{"formula": "clean Ru(0001)", "case": "surface Ru atom (bonded to 9 Ru, and to C of the adsorbate; 0.2 Å above the adsorbate-free surface's top heavy atom) beside intact adsorbed 1,3-dimethylimidazol-2-ylidene, coverage 0.99 per nm²", "xc": "RPBE ΔSCF on r2SCAN+rVV10 geometries", "remark": "its lab check passed, but had no case like this", "Ru 3d5/2 BE (vs. E_F, one-point calibration to experiment) [eV]": 279.84, "Ru 3d5/2 chemical shift referenced to the substrate's own Ru 3d5/2 line [eV]": -0.15}